Simulation summary

crystal  symmetry  case  method  remark  result
orthorhombic Au₂Se₃O₁₀  Cmc2₁  -  HSE06+D3  -  average volume per atom 14.6 A^3/atom
monoclinic LiCsF₂  C2/c  -  r²SCAN+rVV10  -  G 13 GPa; E-modulus 34 GPa
YVO3  Pnma  gap: own, wavelength: 1280, thickness: 30  DFT (r2SCAN)  -  theoretical blueshift of the optical absorption onset from the electronic band gap 0.11 eV; theoretical EP at the smallest direct gap 0.04 eV; real refractive index (1280 nm) 3.61; birefringence at 1280 nm 1.119
sulvanite-type VCu₃Te₄  -  temperature: 600, carriers: electrons, doping: 19  DFT (r2SCAN)  -  AMSET electron mobility along the second-best axis at 600 K 10 cm²/Vs; polar optical phonon (POP) fraction of intrinsic electron scattering at 600 K 85 %; electron POP scattering rate at 600 K (undoped crystal) 53.2 per ps; electron mobility at n = 10¹⁹ cm⁻³ and 600 K (AMSET) 7 cm²/Vs; AMSET n-type conductivity at 600 K for n = 10¹⁹ cm⁻³ 11 S/cm; maximum n-type power factor along the best axis at 600 K (AMSET) 37.5 μW/(cm K²)
hexagonal Zr₂GeTe (0001)  P6₃/mmc  -  DFT (r2SCAN)  -  E_vac − EF 4.55 eV
TlFe2Cl6  P-31m  -  DFT (r2SCAN)  -  ΔEf -1.15 eV per atom
tetragonal Zr₂La₂O₅Se₂  I4/mmm  -  DFT (r2SCAN)  -  theoretical EP at the smallest direct gap 0.04 eV
orthorhombic Cd₃CaO₄  Cmmm  -  r²SCANh, of the electrons alone, at long wavelengths  -  n_max − n_min 0.012; refractive index 2.157
Ho4C2As  Cmcm  -  DFT (r2SCAN)  4f moments left out; the magnetic order is undecided  net magnetic moment μ 0.14 μB per atom
monoclinic Fe₂CuNa₃O₆  C2/m  -  r²SCAN+U  -  ΔEf -1.56 eV per atom
tetragonal SnIn₂Te  I-42d  start: r²SCAN  G0W0@r²SCAN  -  G0W0-corrected r2SCAN minimum direct band gap 0.45 eV; difference between the direct and fundamental band gaps (G0W0 from r2SCAN) 0.00 eV
monoclinic Os₂Ni₅ (201)  C2/c  no spin  DFT (r2SCAN)  -  E_surf 2.50 J m⁻²